DFT results

1. SrZn2N2 (P-3m1), (11-20) surface, 3.6 Å film: r²SCAN mean NN distance 2.048 Å, film thickness measured between the outermost atomic centers 2.057 Å, minimum interatomic distance 1.920 Å
2. AuCuSn2 (010) surface (Pnnm), 7.2 Å thin film: LDA work function φ 4.54 eV
3. S3Sb2, Ti at the Sb position (3-fold site) in a sheet, 1 in every 12 substituted: AM05 (remark: doubtful) work function φ 4.69 eV
4. WZ AsGa (10-10) surface, 13.7 Å thin film: SCAN (remark: doubtful: it includes the strain energy of another functional's geometry) surface energy γ 0.62 J/m^2; vs observed: AsGa (zinc-blende, F-43m): surface energy = 0.86 J/m² ((110) face)
5. Al3CoTaTi (010) surface (Amm2), 3.7 Å thin film: PBEsol work function φ 3.65 eV
6. SSe3W2 (P3m1), Nb at the W position (next to 3 S and 3 Se), 1 in every 8 substituted: mBJ theoretical widest band gap in the vicinity of the Fermi level 0.955 eV, theoretical HOMO-LUMO gap 0.000 eV
7. BaSrZrTiO6 (Pmm2): PBEsol average volume per atom 13.3 Å³/atom
8. PbCdTe2 (R-3m): r²SCAN density of states N(E) averaged over approximately EF ± 0.4 eV 0.098 states/eV per atom
9. HfSi4Ti (001) surface (P2/c), 6.1 Å thin film: PBE density of states N(E) averaged over approximately EF ± 0.2 eV 0.677 states/eV per atom
10. Al4InSb5 (Cm), Ti at the Al position (site 3 of 4), 1 in every 12 substituted: PBE (remark: doubtful: it includes the strain energy of another functional's geometry) substitution energy 0.99 eV
11. AgCu3O2 (R-3m): PBE (remark: doubtful: the cell and its end members may not have kept one structure) energy of mixing ΔE_mix (reference states: Cu2O and Ag2O, both in space group Pn-3m) -31.72 meV per atom
12. AuGeY (11-20) surface (P6_3mc), 8.9 Å thin film: PBE (remark: doubtful) density of states N(E) averaged over approximately EF ± 0.2 eV 0.282 states/eV per atom